Computed values

WC run on MgPb4S5 (space group C2/m, #12), lead-site gold (AuPb) (site 1 of 2), 1 out of 12 (remark: doubtful: it includes the strain energy of another functional's geometry) finished: substitution energy = 1.91 eV
PBEsol run on nine-layer rhombohedral BaRuO3, ruthenium-site lead (PbRu) (site 2 of 2), 1 out of 6 finished: substitution energy = 1.63 eV
PBEsol run on Pd2Sn4Sb (space group R-3m), Co substituting for Pd, 1 in 8 (remark: doubtful) finished: substitution energy = 1.00 eV
r2SCAN+SOC run on Ag3Al (space group C2/c, #15), silver-site gold (AuAg) (next to 8 Ag and 4 Al), 1 out of 24 (remark: doubtful: it includes the strain energy of another functional's geometry) finished: substitution energy = -0.47 eV
PET-OMat-S (machine-learned potential) run on Ga2AlAs3 (space group Cc, #9), arsenic-site tin (SnAs) (site 3 of 3), 1 out of 24 finished: substitution energy = 1.55 eV
SevenNet-l3i5 (machine-learned potential) run on Cd5ZnS4Se2 (space group Pmm2, #25), cadmium-site mercury (HgCd) (next to 2 S and 2 Se), 1 out of 20 finished: substitution energy = 0.97 eV
LDA run on IrN2 (space group P21/c, #14), nitrogen-site beryllium (BeN) (site 1 of 2), 1 out of 24 (remark: doubtful: it includes the strain energy of another functional's geometry) finished: substitution energy = 2.10 eV
PBEsol run on La6In2CO (space group Fm-3m), Cl substituting for C, 1 in 4 (remark: doubtful) finished: substitution energy = -2.43 eV
r2SCAN+SOC run on Sr2Au (space group I4/mcm), Li substituting for Au, 1 in 8 (remark: doubtful: it includes the strain energy of another functional's geometry) finished: substitution energy = 1.75 eV
HSE06 run on Sc2Zr3C4 (space group C2/m, #12), zirconium-site niobium (NbZr) (6-fold site), 1 out of 9 finished: substitution energy = 0.07 eV
r²SCAN run on BaMgLaRuO6 (space group I-4, #82), barium-site strontium (SrBa), 1 out of 4 (remark: not the ground state) finished: substitution energy = -0.30 eV
BEEF-vdW run on K2Mo3As3 (space group P-6m2, #187), molybdenum-site tantalum (TaMo) (site 2 of 2), 1 out of 12 (remark: doubtful: it includes the strain energy of another functional's geometry) finished: substitution energy = 0.07 eV